Calculated properties

## Ce1 O12 Ta4 [I4/mmm]
DFT (r2SCAN) results
electrons per atom (filled shells, Ce 5d): 1.3
band centre from the valence band top (filled shells, Ce 5d): -3.48 eV
electrons per atom (filled shells, Ce 4f): 0.9
band centre from the valence band top (filled shells, Ce 4f): -1.69 eV
electrons per atom (filled shells, Ta 5d): 2.3
band centre from the valence band top (filled shells, Ta 5d): -3.75 eV

## Bi3 Ir1 O7 [Cmcm]
DFT (r2SCAN) results
site moments (Ir): 0.29 μB

## Hg1 O3 Rb1 Y1 [P2_1/m]
DFT (r2SCAN) results
formation energy: -2.1 eV/atom

## Sn3As2Te2S4 [R-3m]
r2SCAN+rVV10 results
field gradient Vzz (As): -1.76 ×10²¹ V/m²
field gradient's asymmetry (As): 0.00
quadrupole coupling size (As): 13.2 MHz
highest NQR line (As): 6.61 MHz
field gradient Vzz (Te): -10.1 ×10²¹ V/m²
field gradient's asymmetry (Te): 0.00

## Cu1 Mg1 Sn1 [P6_3mc]
DFT (r2SCAN) results
mean interband ε2 from 800 to 2500 nm: 15

## Ag1 Cr1 F4 [Pmna]
r2SCAN+U results
distance to the next valence band of its spin: 0.00 eV

## Cr1 Fe3 Ta4 [P4/mmm]
DFT (r2SCAN) results
magnetisation: 0.22 T
spin polarisation at Fermi level: 63 %

## As4 Ca3 Ge2 [P2_1/c]
r2SCAN shifted to the HSE06 gap results
calculated onset above band gap: 0.48 eV
onset of direct absorption at 10 per μm: 2.10 eV
direct absorption at 589 nm: 10 per μm
efficiency of an ideal solar cell 0.5 μm thick by direct absorption: 20.1 %